crystal, space group, case, method, remark, result
AlCu5Ni6, Immm, "(001) surface plane, 16.0 Å slab", vdW-DF2, -, density of electronic states g(E) within roughly 0.2 eV on either side of the Fermi level 0.850 states/eV per atom
Pd2Y3, P4/mbm, "(100) surface plane, 11.5 Å slab", DFT-PBEsol, -, density of electronic states g(E) within roughly 0.2 eV on either side of the Fermi level 0.990 states/eV per atom
Ir4Sc5Mg, P4/mmm, "(110) surface plane, 8.9 Å slab", r2SCAN+D3(BJ), -, density of electronic states g(E) within roughly 0.2 eV on either side of the Fermi level 0.692 states/eV per atom
ZnSc2N, Cmcm, "(110) surface plane, 9.3 Å slab", GAM, -, density of electronic states g(E) within roughly 0.2 eV on either side of the Fermi level 0.753 states/eV per atom
TaW2Mo4, Cm, "(010) surface, 6.3 Å film", hybrid DFT (HSE06), -, density of electronic states g(E) within roughly 0.2 eV on either side of the Fermi level 0.646 states/eV per atom
Al2Ru3Mo, P4/mmm, "(101) surface plane, 8.5 Å slab", DFT-PBEsol, -, density of electronic states g(E) within roughly 0.2 eV on either side of the Fermi level 0.754 states/eV per atom
Ir3Si, I4/mcm, "(101) surface plane, 6.6 Å slab", DFT-PBEsol, -, density of electronic states g(E) within roughly 0.2 eV on either side of the Fermi level 0.871 states/eV per atom
AlFe5V4, P4/mmm, "(110) surface plane, 8.0 Å slab", DFT (r2SCAN), doubtful, density of electronic states g(E) within roughly 0.2 eV on either side of the Fermi level 0.865 states/eV per atom; spin polarisation in the vicinity of the Fermi level -15.72 %; maximum local spin moment 2.644 μ_B
In2Sc4O, I4/mmm, -, r2SCAN+D3(BJ)-ATM, -, density of electronic states g(E) within roughly 0.2 eV on either side of the Fermi level 0.466 states/eV per atom
CuSc3Mg3Ge2, P-62m, "(10-10) surface plane, 18.1 Å slab", vdW-DF-cx, -, density of electronic states g(E) within roughly 0.2 eV on either side of the Fermi level 0.470 states/eV per atom
In3Rh2Ir, Cmmm, "(010) surface plane, 6.6 Å slab", DFT-PBEsol, -, density of electronic states g(E) within roughly 0.2 eV on either side of the Fermi level 0.723 states/eV per atom
Ag2Ba, P6/mmm, "(11-20) surface plane, 12.0 Å slab", r2SCAN+SOC, -, density of electronic states g(E) within roughly 0.2 eV on either side of the Fermi level 0.359 states/eV per atom
AlB2-type TaB2, -, -, DFT (r2SCAN), -, density of electronic states g(E) within roughly 0.2 eV on either side of the Fermi level 0.324 states/eV per atom; mean Fermi velocity ⟨v_F⟩ 9.073 10⁵ m/s
Pb2Pt, I4/mcm, "(100) surface plane, 10.5 Å slab", DFT (r2SCAN), -, density of electronic states g(E) within roughly 0.2 eV on either side of the Fermi level 0.580 states/eV per atom
CuSr, R-3m, "(11-20) surface plane, 4.3 Å slab", r2SCAN+SOC, doubtful, density of electronic states g(E) within roughly 0.2 eV on either side of the Fermi level 0.474 states/eV per atom
Zr3Hf2C2N3, I4/mmm, "(110) surface plane, 6.9 Å slab", DFT (r2SCAN), -, density of electronic states g(E) within roughly 0.2 eV on either side of the Fermi level 0.217 states/eV per atom